First-principles data

r2SCAN+U predicts that ZnVO3 [Cmcm] (at 300 K) has a phonon thermal conductivity along the a axis of 6.6 W m⁻¹ K⁻¹, a b-axis lattice thermal conductivity of 5.2 W m⁻¹ K⁻¹ and a lattice thermal conductivity along [001] of 8.1 W m⁻¹ K⁻¹.